Simulation summary

* orthorhombic MgZn2Se2Te [Imm2], (1 0 0) surface, 4.1 Å thick film: DFT (LDA) (remark: doubtful: it includes the strain energy of another functional's geometry) surface energy 0.4 J/m2
* tetragonal ordered Sr0.8Ca0.2Te [I4/mmm], (1 1 0) surface, 9.8 Å thick film: DFT-PBEsol surface energy 0.3 J/m2
* orthorhombic ZrMnP [Pnma], (0 1 0) surface, 3.6 Å thick film: PET-OMat-S (machine-learned potential) surface energy 2.1 J/m2
* monoclinic Au4Cu2Zn3 [C2/m], (0 1 0) surface, 3.8 Å thick film: DFT (r2SCAN) surface energy 1.2 J/m2
* cubic HfIrCuAl [F-43m], (1 1 0) surface, 6.6 Å thick film: DFT-PBEsol surface energy 1.9 J/m2
* TiV4Pt5 [P4/mmm], (110) surface, 7.6 Å film: r2SCAN+SOC (remark: doubtful: it includes the strain energy of another functional's geometry) surface energy 2.7 J/m2
* tetragonal LaPt2SnP [P4/nmm], (1 1 0) surface, 4.5 Å thick film: PET-OMat-S (machine-learned potential) surface energy 0.7 J/m2
* hexagonal BaPd2Ge [P63/mmc], (11-20) surface, 6.6 Å thick film: vdW-DF3-opt1 (remark: doubtful: it includes the strain energy of another functional's geometry) surface energy 1.0 J/m2
* tetragonal Ti5Co4Cu [P4/mmm], (1 1 0) surface, 6.2 Å thick film: DFT-PBEsol surface energy 2.0 J/m2
* tetragonal Zr5TaZn4 [P4/mmm], (1 1 0) surface, 9.4 Å thick film: MACE-MPA-0 (machine-learned potential) surface energy 1.6 J/m2
* ScZrTe [P4/nmm], (101) surface, 10.9 Å film: vdW-DF (remark: doubtful: it includes the strain energy of another functional's geometry) surface energy 1.4 J/m2
* rhombohedral ScPt2Zn2Ga2 [R-3m], (0001) surface, 20.7 Å thick film: PET-MAD-S 1.6 (machine-learned potential) surface energy 1.2 J/m2
* orthorhombic LiO3 [Imm2], (0 1 0) surface, 9.9 Å thick film: HISS (remark: doubtful: it includes the strain energy of another functional's geometry) surface energy 0.5 J/m2
* tetragonal Zr3Ti2Zn [P4/mmm], (1 1 0) surface, 8.6 Å thick film: hybrid DFT (HSE06) (remark: doubtful: it includes the strain energy of another functional's geometry) surface energy 1.6 J/m2
* rhombohedral ZnAlAsS [R3m], (11-20) surface, 7.8 Å thick film: PET-OMAD-S+D3(BJ) (machine-learned potential) surface energy 0.9 J/m2
* hexagonal Hf3IrAl3Si2 [P-62m], (10-10) surface, 22.7 Å thick film: DFT (r2SCAN) surface energy 1.6 J/m2
* monoclinic ScOF [P21/c], (010) surface, 5.1 Å film: PET-OMat-S (machine-learned potential) surface energy 1.8 J/m2
* tetragonal La2ScAg [P4mm], (1 1 0) surface, 10.0 Å thick film: DFT-PBEsol surface energy 0.9 J/m2
* Pd2NiGe4 [R-3m], (11-20) surface, 9.6 Å film: DFT (r2SCAN) surface energy 1.0 J/m2
* IrNi4 [I4/m], (101) surface, 9.0 Å film: hybrid DFT (HSE06) (remark: doubtful: it includes the strain energy of another functional's geometry) surface energy 1.7 J/m2
* rhombohedral Au2Sn3 [R-3c], (10-11) surface, 11.7 Å thick film: hybrid DFT (HSE06) (remark: doubtful: it includes the strain energy of another functional's geometry) surface energy 0.4 J/m2
* tetragonal Ta8Co [I4/mmm], (1 1 0) surface, 20.3 Å thick film: optB88-vdW (remark: doubtful: it includes the strain energy of another functional's geometry) surface energy 2.7 J/m2
* tetragonal V4Fe5Ga [P4/mmm], (1 0 1) surface, 8.4 Å thick film: DFT-PBEsol (remark: doubtful) surface energy 3.1 J/m2
* monoclinic Cu2HgGeS3Se [Cm], (0 1 0) surface, 11.7 Å thick film: DFT-PBEsol surface energy 0.5 J/m2